Computed values

When an ordered monolayer of the thiol C8H18S (R-SH → RS* + ½ H2, R = octyl) on bare W(110) substrate (4.04 molecules per nm², 2 per cell) is calculated with optB88-vdW on rev-vdW-DF2 geometries (remark: not checked against measurements), the SAM formation energy per molecule vs the unfunctionalized surface and gas-phase precursor (negative if exothermic) is -3.15 eV. When RbTaO3 perovskite (stress-free, space group Amm2) is calculated with r2SCAN+rVV10 (remark: not checked against measurements; one mode may be slightly unstable), the ECoN(Ta) is 5.8, the max. Ta displacement from ideal site is 0.09 angstrom and the max. O displacement from ideal site is 0.01 angstrom. When polar o-ZrO2 with 3.12% of the cations replaced by Sr and 1.56% of the O sites left vacant as compensation (clamped to the polar phase's (111) plane at -1% biaxial strain, in its own lowest orientation, one quasi-random Zr31SrO63 cell) is calculated with DFT (PBEsol) (remark: not checked against measurements), the ΔE vs. polar Pca21 film is 0.0 meV per formula unit. When the reaction Ru(tmm)(CO)3 → Ru(tmm)(CO)2* + CO (Ru(tmm)(CO)3 = tricarbonyl(trimethylenemethane)ruthenium) at a full inhibitor layer of acetylacetone (enol) (bound by Hacac + OH* → C5H7O2* + H2O; 3.6 per nm²) on a-Al2O3 with a surface OH coverage of 7.2 per nm² (1.11 nm² cell, gas at 10 Pa) is calculated with transition-state theory on HSE06-D3(BJ)//r2SCAN+rVV10 (remark: not checked against measurements; a higher saddle may lie on the way; a surface atom is drawn up, over an unknown barrier; an unconfirmed saddle; one patch of a glass that a learned potential made; the slab has a lower form; with estimated vibrations), the log10 of the net rate per site in s⁻¹ at 150 °C, for this reaction in the absence of competing ones is -29.1, the log10 of the net rate per site in s⁻¹ at 250 °C, for this reaction in the absence of competing ones is -23.6 and the log10 of the net rate per site in s⁻¹ at 350 °C, for this reaction in the absence of competing ones is -19.9. We ran LAK on r2SCAN geometries on an O atom (bonded to 1 In and 2 Zn; 3.83 Å from the defect) at an O vacancy holding one H (charge +1; as H on metal; the missing O was bonded to 1 In, 1 Ga and 2 Zn; nearest metals Zn at 1.7 Å, Zn at 1.9 Å, Ga at 2.2 Å, In at 2.5 Å and Zn at 3.1 Å) in low-density a-InGaZnO4 (ρ = 4.75 g/cm³) (remark: such values missed their lab check; a learned potential made the glass) and found that its electric quadrupole coupling constant C_Q of the O-17 nucleus is -3.42 MHz. We ran rev-vdW-DF2 on Al(N(CH3)2)F2 adsorbed on Al-terminated RuAl(100) and found that its shortest Al-Ru distance (adsorbate Al, surface Ru) is 2.55 angstrom, its shortest bond from adsorbate Al to surface Al is 2.67 angstrom, its shortest N-Al distance (adsorbate N, surface Al) is 2.03 angstrom, its shortest F-Al distance (adsorbate F, surface Al) is 1.89 angstrom, its d(Al–N) in the adsorbate is 1.95 angstrom and its d(C–N) in the adsorbate is 1.48 angstrom. We ran B3LYP-D4/C-PCM with no outer waters on the uncharged aqueous species [SnCl4(H2O)2] (octahedral, singlet) and found that its oxygen–hydrogen bond length for the most positive hydrogen is 0.975 angstrom, its zero-point energy is 144.0 kJ/mol and its coordination number of Sn is 6. When the splitting of an adsorbed H2 molecule into 2 H adatoms on C-precovered Mo(321), C coverage 7.2 nm⁻² (1.11 nm² cell) is calculated with rev-vdW-DF2 (remark: not checked against measurements; the surface itself rearranges), the reaction energy for separately adsorbed reactants and products is -0.74 eV. We ran hybrid DFT (HSE06) on Nb5Ge3B [P63/mcm] (r2SCAN structure) and found that its ρλ along the a axis at constant λ is 18.4 ×10⁻¹⁶ Ω m², its ρ₀λ product along c (constant mean free path approximation) is 13.7 ×10⁻¹⁶ Ω m² and its ρλ product (constant mean free path, from the direction-averaged conductivity) is 16.5 ×10⁻¹⁶ Ω m². When the recoil ejection of Ge from the surface of bare Si0.5Ge0.5(100), with buckled dimers (p(2×2)) (kick 25° from the outward normal at a random open azimuth to the Ge atom, which has 2 Ge-Ge and 1 Ge-Si bonds to the surface and is outermost, 1.22 nm² cell at 0 K, one trajectory after a recoil of 6.7 eV) is calculated with r2SCAN molecular dynamics, the outward normal displacement of Ge at t = 13.9 fs is 0.52 angstrom, the outward normal displacement of Ge at t = 28.49 fs is 1.00 angstrom, the outward normal displacement of Ge at t = 49.69 fs is 1.55 angstrom, the outward normal displacement of Ge at t = 76.74 fs is 2.06 angstrom, the outward normal displacement of Ge at t = 108.53 fs is 2.50 angstrom and the outward normal displacement of Ge at t = 160.21 fs is 3.01 angstrom. When an isolated H⁰–Mg⁰ atom pair (lowest electronic state found, classical scattering by the repulsive part of the potential, by centre-of-mass energy) is calculated with scalar-relativistic r2SCAN (remark: not checked against measurements), the momentum-transfer cross section at 100 eV is 0.562 Å², the momentum-transfer cross section at 300 eV is 0.204 Å² and the momentum-transfer cross section at 1000 eV is 0.0578 Å². We ran ωB97M-V//r2SCAN+rVV10 on SnCl4 adsorbed at the fluorinated (-111) face of monoclinic HfO2, 18.3 F per square nanometre (coverage 0.76 per nm², intact) (remark: not checked against measurements; the surface is metastable, as it has a lower form) and found that its ΔE_ads (negative means binding) is -0.60 eV.